DFT results

The (10-1) face of X2-scandium monosilicate (slab: large) was studied in the study of adsorption in HSE06 (starting from r2SCAN's structures), where its adsorption energy E_ads of OH calculated with the HSE06 hybrid functional equals 2.00 eV.
The (010) face of AgO7ScV2 [P21/c] (slab: large) was studied in the study of adsorption in HSE06 (starting from r2SCAN's structures), where its adsorption energy E_ads of OH calculated with the HSE06 hybrid functional equals 1.57 eV.
The (11-26) face of silver metaantimonate (AgSbO3) [R-3c] (slab: large) was studied in the study of adsorption in HSE06 (starting from r2SCAN's structures), where its adsorption energy E_ads of OH calculated with the HSE06 hybrid functional equals -0.01 eV.
Within the study of adsorption in HSE06 (starting from r2SCAN's structures), the (111) face of La3O6Y [Ia-3] is found to have an adsorption energy E_ads of OH calculated with the HSE06 hybrid functional of 1.00 eV.
Within the study of adsorption in HSE06 (starting from r2SCAN's structures), the (105) face of Cu2O4Sr [I41/amd] (slab: large) is found to have an adsorption energy E_ads of OH calculated with the HSE06 hybrid functional of 0.19 eV.